Simulation summary

orthorhombic hafnium dioxide (HfO2) (space group Pca21), interstitial Co (Co_i)
functional: DFT-r2SCAN
Bader charge of the Co atom (defect charge +3): 1.35 e
Bader charge of the Co atom (defect charge +1): 0.79 e
Bader charge of the Co atom (defect charge 0): 0.42 e
Bader charge of the Co atom (defect charge -1): 0.04 e

cubic zinc(II) selenide, interstitial Co (Co_i)
functional: DFT-r2SCAN
Bader charge of the Co atom (defect charge +2): 0.78 e
Bader charge of the Co atom (defect charge +1): 0.53 e